{"compound": "NbMoO4", "space_group": "Cmmm", "system": "double counting: following, kelvin: 600", "method": "r2SCAN+DMFT at 600 K, paramagnetic", "maximum persistent local magnetic moment along one axis in the paramagnetic state (DMFT) [μ_B]": 2.64}
{"compound": "Zr2TiC3(10-12) slab", "space_group": "P-3m1", "method": "DFT (r2SCAN)", "remark": "on (10−12), N next to Zr, H to C and Zr", "r2SCAN activation energy for dissociation of adsorbed NH3 [eV]": 0.88, "activation barrier E_a for dissociative adsorption of NH3(g) calculated with the r2SCAN functional [eV]": 0.03, "E_TS(NH3 dissociation, r²SCAN) [eV]": 0.029}